Computed values

crystal	symmetry	theory	density of states at the Fermi energy [per eV per atom]
La3ZnO (lanthanum zinc oxide)	Imma, #74	r2SCAN+rVV10	0.63